{"formula": "Ni2Sn", "sg": "P63/mmc", "xc": "r2SCAN", "bulk modulus [GPa]": 166}
{"formula": "KBaCu3O6", "sg": "Immm", "xc": "r²SCAN+U", "energy of formation [eV per atom]": -1.28}
{"formula": "Co3Mo2Si Laves phase", "case": "(11-22) surface plane", "xc": "RPBE", "remark": "on (11−22), with the saddle 0.08 eV below the gas", "barrier to splitting gaseous N2 in RPBE [eV]": 0.00}
{"formula": "Al7Sb2Te8", "sg": "C2", "case": "(021) surface plane", "xc": "r²SCAN+rVV10", "remark": "may be polar", "surface energy [J/m²]": 0.48}
{"formula": "Ge8Se24Si3Zr", "sg": "C2", "xc": "r²SCAN+rVV10", "density [g/cm³]": 4.52, "energy above competing phases [meV/atom]": 42, "cohesive energy [eV/atom]": 3.69}
{"formula": "GeSeU2", "sg": "C2/c", "xc": "r²SCAN+D4", "bulk modulus [GPa]": 72}
{"formula": "Lu2Hf2O7", "sg": "Cm", "case": "(20-3) surface", "xc": "r2SCAN", "surface energy [J/m²]": 1.19}
{"formula": "C6Zr7", "sg": "C2/m", "xc": "r2SCAN", "bulk modulus [GPa]": 194}